DFT results

ordered Mg0.5Cd0.25Zn0.25Te [Pmm2], sheared by +1.12% between the [010] and [100] axes by GW (G0W0@HSE06) -> theoretical band gap 2.86 eV
Mg4SnGeO8 [F-43m] by HSE06 hybrid DFT -> theoretical band gap 4.45 eV